Within DD-RSH-CAM with spin-orbit coupling, Ga2SrAsH2 (space group P1, #1) is found to have a calculated band gap of 1.5 eV.
Within r²SCAN+rVV10, IrSCl (space group Pmmn, #59) is found to have a hole mass in the heaviest direction of 1.72 mₑ, a holes' distance to the next band at their edge of 0.98 eV, an electrons' least distance to the next band, among the states near their edge of 0.05 eV, a holes' least distance to the next band, among the states near their edge of 0.76 eV, an electron mass in the lightest direction within the layers of 0.07 mₑ and a ratio of the heaviest to the lightest electron mass within the layers of 36.2.
Within DFT (r2SCAN), Tl5K6Rb4Cl15 (space group C2/m, #12) is found to have an energy of formation of -1.9 eV per atom.
ScCuBaTe3 (space group Cmcm, #63) was studied in hybrid DFT (HSE06), where its calculated band gap equals 0.9 eV.
NiGeSe (space group P213) was studied in r²SCAN+rVV10, where its volume equals 16 Å³ per atom.
Within hybrid DFT (HSE06), Bi2TiMoO8 (space group C2) is found to have an electronic permittivity of 5.77, a lowest optical vibration at Γ of -47 cm⁻¹ and a highest vibration at Γ, with the longitudinal shift of 886 cm⁻¹.
Li3ClF6 (space group Cm, #8) was studied in hybrid DFT (HSE06), where its electronic permittivity equals 2.14, its lowest optical vibration at Γ equals 47 cm⁻¹ and its highest vibration at Γ, with the longitudinal shift equals 768 cm⁻¹.
InSeBr (space group P2_1/m, #11) was studied in r²SCAN+rVV10, where its energy of formation equals -0.8 eV per atom.
SnRe3As6 (space group Cmce, #64) was studied in r²SCAN+rVV10, where its energy of formation equals -0.1 eV per atom.
Within hybrid DFT (HSE06), HCl (space group Cmc2_1, #36) is found to have a calculated band gap of 7.3 eV.
BaPaNi2P2 (space group P-3m1) was studied in DFT (r2SCAN), where its energy above competing phases equals 7 meV/atom.
Within r²SCAN+rVV10, PtSrAs2 (space group Cmcm, #63) is found to have a density of 7.79 g/cm³, an energy above competing phases of 103 meV/atom, a cohesive energy of 4.42 eV/atom and a states at Fermi level of 0.03 per eV per atom.
Mn2MgSb2 (space group P-3m1, #164) was studied in hybrid DFT (HSE06), where its calculated least direct gap equals 1.20 eV.
MgRaCl4 (space group I4_1/a, #88) was studied in time-dependent LDA, where its main peak of electron energy loss by TDDFT equals 22.0 eV.
PdCa2Sr2 (space group P4/mmm, #123) was studied in r²SCAN, from the optical spectrum, where its plasma energy of the free electrons equals 3.26 eV.
Within hybrid DFT (HSE06), Pb2Rb2O3 (space group I2_13, #199) is found to have a calculated band gap of 2.5 eV.
PdBrF (space group P3m1) was studied in rev-vdW-DF2, where its energy of formation equals -0.8 eV per atom.
M'-TaErO4 was studied in hybrid DFT (HSE06) (remark: 4f levels left out), where its calculated band gap equals 5.9 eV.
Within r²SCAN+rVV10, for the best-conducting or the mean polarisation, AlIr2Lu2 (space group Immm, #71) (wavelength: 633, thickness: 10) (remark: above a zero of ε1 at 2.62 eV that is too damped to count) is found to have an energy of the lowest plasmon for the best-conducting or the mean polarisation of 17.23 eV.
Within r²SCAN, with a core hole, CaOSe (space group P-43m, #215) (element: Se) is found to have a mean Se 3d5/2 binding energy with a core hole of 54.04 eV and a range of the Se 3d5/2 binding energies over the sites of 7.38 eV.
Within DFT (PBE), Be2PtLi (space group Fm-3m, #225) is found to have an energy of formation of -0.5 eV per atom.
Within DFT (PBE), AuSrLiSbAs (space group P4/nmm, #129) is found to have a net moment of 0.0 μB per atom.
Within DFT (r2SCAN), InRhRuTi (space group P4_2/mmc, #131) is found to have a net moment of 0.0 μB per atom.
Within DFT (r2SCAN), layered perovskite Ta2SrLi2O7 (space group I4/mmm, #139) (remark: or more) is found to have an electron mass in the heaviest direction of 50 mₑ.